formula & space group & case & functional & result \\
\hline
Ba2NF & P-3m1 & - & r²SCAN & modulus of rigidity 21.5 GPa; elastic modulus (E) 56.5 GPa; ν 0.31; D_calc 5.75 g/cc; incompressibility K 50.7 GPa; A^U 0.73 \\
Ba6SrIr & C2/c & iridium-193 Mössbauer spectra & r²SCAN & Ir Mössbauer isomer shift with respect to iridium metal 3.20 mm/s \\